DFT results

Calculations on Nb substituting for Ta in TaSn3S7Se (P3m1) (1 in 4) with HISS yield an average DOS within approximately ±0.4 eV of the Fermi level of 0.144 states/eV per atom.